Computed values

Q: What does r²SCAN give for BaMgAgSn₂ [I4̄m2]?
A: The nearest neighbours (Ag–Sn) is 2.88 Å, the nearest neighbours (Mg–Sn) is 2.88 Å and the nearest neighbours (Ba–Sn) is 3.69 Å.

Task: estimate the r2SCAN+rVV10 result for C₁₄H₁₄N₄O₄Zn [Cc].
Answer: energy above hull 191 meV/atom, cohesive energy 4.96 eV/atom and density 1.63 g/cm³

Q: What does r2SCAN+U give for Ca₂Fe₂Si₅O₁₄(OH) [P1̄]?
A: The elastic constant (C45) is 0.9 GPa, the elastic constant (C46) is -7.0 GPa and the elastic constant (C56) is 3.4 GPa.

Q: What does r²SCAN give for SrMg₅Pd₂ [Immm]?
A: The bulk modulus is 46 GPa.